Calculated properties

| Crystal | Space group | Method | Remark | Result |
|---|---|---|---|---|
| trigonal VZr2CN2 | P3m1, No. 156 | DFT-r2SCAN | - | ΔEf -1.40 eV atom⁻¹ |
| cubic palladium | Fm-3m, No. 225 | DFT (LDA) | doubtful | DOS near EF (about ±0.4 eV) 1.587 states/eV per atom |
| tetragonal Ba2CaN2 | I4/mmm, No. 139 | PET-OMat-S (machine-learned potential) | - | lowest Γ-point phonon frequency excluding acoustic modes (imaginary reported as negative) -103.7 cm⁻¹ |
| B2 ScCd | Pm-3m, No. 221 | DFT (LDA) | - | elastic stiffness constant C44 66.78 GPa; polarization-averaged intraband plasma energy 4.150 eV; ρ × λ (directional average) 10.96 10⁻¹⁶ Ω m²; isotropic Poisson ratio (VRH) 0.307; polycrystalline longitudinal sound velocity 4.599 km/s; speed of sound (shear waves, polycrystal) 2.429 km/s |